DFT results

* dried amorphous SiO2, with strained, exposed Si and 1.4 free OH per nm², O atom (bonded to C and Al, and to Si of the surface) of intact adsorbed AlMe2(OiPr), coverage 0.69 per nm²: r²SCAN+rVV10 (remark: one small patch, and a learned potential made the glass; the surface is metastable, as it has a lower form; at best metastable, as a reacted form is lower) O–C bond length 1.50 angstrom, O–Al bond length 1.88 angstrom, O–Si bond length to the surface 1.76 angstrom, height relative to the topmost heavy atom of the surface before adsorption 0.4 angstrom
* amorphous Al2O3 with 7.2 OH per nm², O atom (bonded to C, and to Al of the surface) of intact adsorbed acetic acid, coverage 0.90 per nm²: r²SCAN+rVV10 (remark: one small patch, and a learned potential made the glass; the surface is metastable, as it has a lower form) O–C bond length 1.25 angstrom, O–Al bond length to the surface 1.90 angstrom, height relative to the topmost heavy atom of the surface before adsorption 0.0 angstrom
* pristine β-Si₃N₄(0001), O atom (in C2H3O; bonded to C, and to Si of the surface) of reacted acetic acid (split into C2H3O (on N and Si) and OH (on Si)), at a coverage of 0.67/nm²: r²SCAN+rVV10 (remark: the surface is metastable, as it has a lower form; other products may be lower) O–C bond length 1.29 angstrom, O–Si bond length to the surface 1.73 angstrom, height relative to the topmost heavy atom of the surface before adsorption 0.9 angstrom